formula & system & theory & remark & result \\
\hline
argutite (GeO$_{2}$) & W replacing Ge (W$_\text{Ge}$), N$_{defect}$ = 1e20 cm^-3, charge state +2, free-carrier scattering omitted & r2SCAN + T-matrix and Boltzmann transport & this method missed its lab check on dopants that give free carriers & avg. phonon-defect scattering rate (ΔM only, f = 1.5 THz) 0.46 ns⁻¹; avg. phonon-defect scattering rate (ΔM only, f = 2 THz) 1.8 ns⁻¹; avg. phonon-defect scattering rate (ΔM only, f = 3 THz) 22 ns⁻¹; avg. phonon-defect scattering rate (ΔM only, f = 4 THz) 130 ns⁻¹; avg. phonon-defect scattering rate (ΔM only, f = 6 THz) 46 ns⁻¹; avg. phonon-defect scattering rate (ΔM only, f = 8 THz) 31 ns⁻¹ \\
the aqueous cleavage of the Zr-N bond of ZrF3-NHZr(OH)3 (a cluster model of the oxidised surface of a nitride of Zr) by water & 3 further explicit waters, in pure water, hydrolysis & ωB97M-V/C-PCM//B3LYP-D4 & this method missed its lab check; the metal has fewer neighbors than in many solids, so may react far more easily than its film; the metal may hold too few waters; ωB97M-V's barriers on metals are below measured ones; forms with a further bridge, which can be much lower, were left out & largest free energy barrier at 25 °C measured from the reactants or any preceding minimum 66.1 kJ/mol; decadic logarithm of the Eyring–Polanyi rate per bond in s⁻¹ at 25 °C in neat water 1.2 \\
the gas-phase protolysis MoO2I2 + H2O2 → MoO2(OOH)I + HI & - & transition-state theory with Eckart tunneling on ωB97M-V//ωB97X-D3(BJ) & this method missed its lab check on rates & log₁₀ of the second-order rate constant (cm³ molecule⁻¹ s⁻¹) in the infinite-pressure limit at 100 °C -21.0; log₁₀ of the second-order rate constant (cm³ molecule⁻¹ s⁻¹) in the infinite-pressure limit at 200 °C -19.7; log₁₀ of the second-order rate constant (cm³ molecule⁻¹ s⁻¹) in the infinite-pressure limit at 300 °C -18.9; log₁₀ of the second-order rate constant (cm³ molecule⁻¹ s⁻¹) in the infinite-pressure limit at 400 °C -18.2 \\
hydrogen-terminated germanium (110) with one Ge-H bond per top-layer atom & etch step (*Ge)(*GeH)GeF2 + HCl(g) → (*GeH)GeClF2 + *GeH (HCl breaking the Ge-Ge back bond; once the site has reacted with 1 HF), 1.36 nm² supercell & transition-state theory on rev-vdW-DF2//r2SCAN+rVV10 & r2SCAN+rVV10 missed its lab check on barriers & log₁₀ of the barrier-crossing rate (s⁻¹ per free site) from the gas phase at 25 °C and 1 Torr -19.4; log₁₀ of the barrier-crossing rate (s⁻¹ per free site) from the gas phase at 250 °C and 1 Torr -9.8; log₁₀ of the barrier-crossing rate (s⁻¹ per free site) from the gas phase at 600 °C and 1 Torr -4.6; log base 10 of the per-second reaction rate constant of the adsorbed species at 25 °C -13.7; log base 10 of the per-second reaction rate constant of the adsorbed species at 250 °C -2.6 \\